Computed values

CaCu₂Pd₄ (I4/mmm) / r2SCAN / CIELAB lightness 77 / CIELAB a* (+ red, − green) 0.00 / b* coordinate in CIELAB colour space 5 / colour coordinate C* (CIELAB) 5
Ag₃Au₂Ba (P6/mmm) / r2SCAN / CIELAB lightness 84 / CIELAB a* (+ red, − green) -1 / b* coordinate in CIELAB colour space 7 / colour coordinate C* (CIELAB) 7
Ba₇Br₂O₁₅Ru₄ (R-3m) / r2SCAN / CIELAB lightness 45 / CIELAB a* (+ red, − green) -5 / b* coordinate in CIELAB colour space -6 / colour coordinate C* (CIELAB) 7
CaCu₆Ga₆ (Immm) / r2SCAN / CIELAB lightness 85 / CIELAB a* (+ red, − green) -1 / b* coordinate in CIELAB colour space 2 / colour coordinate C* (CIELAB) 2
CuMgZn₃ (Cmcm) / r2SCAN / CIELAB lightness 91 / CIELAB a* (+ red, − green) 0.00 / b* coordinate in CIELAB colour space 1 / colour coordinate C* (CIELAB) 1
La₃N₆W₂ (I4/mmm) / r2SCAN / CIELAB lightness 52 / CIELAB a* (+ red, − green) -1 / b* coordinate in CIELAB colour space -13 / colour coordinate C* (CIELAB) 13
Ir₄P₂SnSr (P4/mmm) / r2SCAN / CIELAB lightness 72 / CIELAB a* (+ red, − green) 0.00 / b* coordinate in CIELAB colour space -1 / colour coordinate C* (CIELAB) 2
Y6Bi2Sb3Te (C2/m) / r2SCAN+rVV10 / CIELAB lightness 69 / CIELAB a* (+ red, − green) -1 / b* coordinate in CIELAB colour space 1 / colour coordinate C* (CIELAB) 1